Calculations on YNaOS (R-3m) (keeping the YAgOS lattice) with SevenNet-l3i5 (machine-learned potential) yield a lowest zone-center optical phonon frequency (negative if imaginary) of 102.0 cm⁻¹.